| formula | case | theory | remark | result |
|---|---|---|---|---|
| clean Cu(111) | reaction HfCp(NMe2)3 → Hf(C5H5)(NMe2)2* + NMe2* (HfCp(NMe2)3 = (cyclopentadienyl)tris(dimethylamido)hafnium) at a full inhibitor layer of isopropanol (bound by iPrOH → C3H7O* + ½ H2; 3.4 per nm²), 10 Pa gas pressure, 1.48 nm² cell | transition-state theory on r²SCAN+rVV10 | not checked against measurements; the inhibitors move aside, over an unknown barrier; with estimated vibrations | log10 of the prefactor of the reaction from the adsorbed state in s⁻¹ at 250 °C 9.8; log10(k/s⁻¹) from the adsorbed state at 250 °C -12.8 |
| clean W(110) | reaction MoCp2H2 → C10H11Mo* + H* (by C-H scission; MoCp2H2 = bis(cyclopentadienyl)dihydridomolybdenum) at a full inhibitor layer of aniline (bound by aniline → C6H6N* + ½ H2; 2.7 per nm²), 10 Pa gas pressure, 1.48 nm² cell | transition-state theory on r²SCAN+rVV10 | not checked against measurements; an unconfirmed saddle; the inhibitors move aside, over an unknown barrier; with estimated vibrations | log10 of the prefactor of the reaction from the adsorbed state in s⁻¹ at 250 °C 12.2; log10(k/s⁻¹) from the adsorbed state at 250 °C 1.5 |
| clean Ru(0001) | reaction Ru(tmm)(CO)3 → C7H5O3Ru* + H* (by C-H scission; Ru(tmm)(CO)3 = tricarbonyl(trimethylenemethane)ruthenium) at a full inhibitor layer of FC6H4NH2 (bound by FC6H4NH2 → C6H5NF* + ½ H2; 2.5 per nm²), less one molecule per cell,, 10 Pa gas pressure, 1.57 nm² cell | transition-state theory on r²SCAN+rVV10 | not checked against measurements; from a constrained structure, not a true saddle; the rate leaves out the wait in a deeper state, so may be far too fast; the top may be a constrained point on the way into the layer; with estimated vibrations | log10 of the prefactor of the reaction from the adsorbed state in s⁻¹ at 250 °C 12.7; log10(k/s⁻¹) from the adsorbed state at 250 °C 7.8 |
| a-HfO2 (6.7 OH/nm²) | reaction O-H* + Hf(NMe2)4 → O-Hf(NMe2)3* + HNMe2 (Hf(NMe2)4 = tetrakis(dimethylamido)hafnium) at a full inhibitor layer of pinacolborane (bound by HBpin + H* → BC6H12O2* + H2; 3.3 per nm²), 10 Pa gas pressure, 1.19 nm² cell | transition-state theory on r²SCAN+rVV10 | not checked against measurements; from a constrained structure, not a true saddle; one patch of a glass that a learned potential made; with estimated vibrations | log10 of the prefactor of the reaction from the adsorbed state in s⁻¹ at 250 °C 9.9; log10(k/s⁻¹) from the adsorbed state at 250 °C -50.9 |
| amorphous SiO2 with 4.1 OH per nm² | reaction Mo(MeCp)(CO)2(NO) → Mo(MeCp)(CO)(NO)* + CO (Mo(MeCp)(CO)2(NO) = dicarbonyl(methylcyclopentadienyl)(nitrosyl)molybdenum) at a full inhibitor layer of (dimethylamino)trimethylsilane (bound by SiMe3(NMe2) + H* → SiC3H9* + C2H7N; 2.8 per nm²), less one molecule per cell,, 1.45 nm² cell, gas at 10 Pa | transition-state theory on r²SCAN+rVV10 | not checked against measurements; an unconfirmed saddle; one patch of a glass that a learned potential made; the slab has a lower form; with estimated vibrations | log10 of the prefactor of the reaction from the adsorbed state in s⁻¹ at 250 °C 12.0; log10(k/s⁻¹) from the adsorbed state at 250 °C -4.6 |
| amorphous Si3N4 with 4.3 NH2 and 4.3 NH per 100 Å² of surface | reaction N-H* + HfCl4 → N-HfCl3* + HCl at a full inhibitor layer of octylphosphonic acid (bound by OctPO3H2 + NH2* → PC8H18O3* + NH3; 4.3 per nm²), less one molecule per cell,, 10 Pa gas pressure, 1.16 nm² cell | transition-state theory on r²SCAN+rVV10 | not checked against measurements; its edge-sharing tetrahedra may be unusually reactive; one patch of a glass that a learned potential made; the reference layer relaxed to a lower form; the slab has a lower form; with estimated vibrations | log10 of the prefactor of the reaction from the adsorbed state in s⁻¹ at 250 °C 10.8; log10(k/s⁻¹) from the adsorbed state at 250 °C -1.4 |
| clean Mo(110) | reaction [C4H9S]* + MoF6 → F* + [C4H9S]MoF5* at a full inhibitor layer of butanethiol (bound by BuSH → C4H9S* + ½ H2; 5.9 per nm²), 10 Pa gas pressure, 1.54 nm² cell | transition-state theory on r²SCAN+rVV10 | not checked against measurements; each molecule is taken to wait as the bound ion; from a constrained structure, not a true saddle; the adsorbed precursor is ionized, so this holds only at about one per cell; the top may be a constrained point on the way into the layer; with estimated vibrations | log10 of the prefactor of the reaction from the adsorbed state in s⁻¹ at 400 °C 12.2; log10(k/s⁻¹) from the adsorbed state at 400 °C -0.5 |
| pristine (100) surface of TiN | reaction Ru(tmm)(CO)3 → Ru(tmm)(CO)2* + CO* (Ru(tmm)(CO)3 = tricarbonyl(trimethylenemethane)ruthenium) at a full inhibitor layer of 1,2-ethanedithiol (bound by ethanedithiol → C2H5S2* + ½ H2; 3.4 per nm²), 10 Pa gas pressure, 1.78 nm² cell | transition-state theory on r²SCAN+rVV10 | not checked against measurements; an unconfirmed saddle; its electronic state is in doubt; the reference layer relaxed to a lower form; with estimated vibrations | log10 of the prefactor of the reaction from the adsorbed state in s⁻¹ at 250 °C 11.3; log10(k/s⁻¹) from the adsorbed state at 250 °C -5.0 |